First-principles data

Formula & System & Method & Remark & Smallest pseudocubic lattice constant [Å] & Middle pseudocubic lattice parameter [Å] & Longest edge of the pseudocubic cell [Å] \\
\hline
undoped tetragonal HfO2 (P42/nmc) with charge-uncompensated vacancies on 3.12% of O sites & clamped to the polar phase's (001) plane at -2% biaxial strain, in its own lowest orientation, Hf32O62 cell & r²SCAN & not checked against measurements; the tetragonal cell is distorted, and is tetragonal only on average & 4.927 & 5.140 & 5.242 \\
monoclinic (P21/c) ZrO2 with Gd on 12.5% of the cation sites and compensating vacancies on 3.12% of the O sites & stress-free, one quasi-random Zr28Gd4O62 cell & r2SCAN+rVV10 & not checked against measurements & 5.184 & 5.250 & 5.334 \\
Al-substituted m-phase Hf0.5Zr0.5O2 (P21/c) with an Al cation fraction of 12.5% and a compensating O-vacancy fraction of 3.12% & clamped to the polar phase's (001) plane at +2% biaxial strain, in its own lowest orientation, one quasi-random Hf14Zr14Al4O62 cell & r2SCAN+rVV10 & not checked against measurements & 5.070 & 5.096 & 5.333 \\
HfO2, antipolar o-phase (Pbca), W on 12.5% and compensating vacancies on 6.25% of cation sites & stress-free, one quasi-random Hf26W4O64 cell & GGA-PBEsol & not checked against measurements & 4.958 & 5.043 & 5.197 \\
antipolar orthorhombic (Pbca) ZrO2 with Ce on 6.25% of the cation sites, with the dopants filling adjacent cation planes in turn, normal to the polar phase's b axis & stress-free, Zr30Ce2O64 cell & r2SCAN+rVV10 & - & 5.061 & 5.106 & 5.279 \\
polar orthorhombic (Pca21) ZrO2 with Al on 6.25% of the cation sites and compensating vacancies on 1.56% of the O sites & clamped to the polar phase's (111) plane at 0% biaxial strain, in its own lowest orientation, one quasi-random Zr30Al2O63 cell & LDA & not checked against measurements & 5.004 & 5.006 & 5.191 \\
vacancy-compensated N-doped tetragonal Hf0.5Zr0.5O2 (P42/nmc), with N on 6.25% of anion sites and vacancies on 3.12% of O sites & stress-free, one quasi-random Hf16Zr16O58N4 cell & LDA & not checked against measurements & 5.026 & 5.030 & 5.075 \\
tetragonal polymorph of Hf0.5Zr0.5O2 (P42/nmc) with tellurium replacing 12.5% of the host cations & stress-free, one quasi-random Hf14Zr14Te4O64 cell & GGA-PBEsol & not checked against measurements; the tetragonal cell is distorted, and is tetragonal only on average & 5.111 & 5.124 & 5.214 \\
Sc-substituted m-phase HfO2 (P21/c) with a Sc cation fraction of 6.25% and a compensating O-vacancy fraction of 1.56% & clamped to the polar phase's (001) plane at -3% biaxial strain, in its own lowest orientation, one quasi-random Hf30Sc2O63 cell & r2SCAN+rVV10 & not checked against measurements & 4.868 & 5.067 & 5.378 \\
Hf0.5Zr0.5O2 in the monoclinic P21/c structure, Al content 6.25% of cation sites, oxygen-vacancy content 1.56% compensating and 1.56% uncompensated, per oxygen site & stress-free, one quasi-random Hf15Zr15Al2O62 cell & GGA-PBEsol & not checked against measurements & 5.098 & 5.157 & 5.268 \\
polar orthorhombic ZrO2 (space group 29) with cation-site Y at 6.25% and compensating O vacancies on 1.56% of the O sublattice & clamped to the polar phase's (001) plane at -1% biaxial strain, in its own lowest orientation, one quasi-random Zr30Y2O63 cell & LDA & not checked against measurements & 4.981 & 5.097 & 5.168 \\
Mg-substituted Pbca Hf0.5Zr0.5O2 (antipolar orthorhombic), Mg/(all cations) = 3.12%, compensating O vacancy site fraction = 1.56% & clamped to the polar phase's (111) plane at +3% biaxial strain, in its own lowest orientation, one quasi-random Zr16Hf15MgO63 cell & r²SCAN & not checked against measurements & 5.108 & 5.142 & 5.322 \\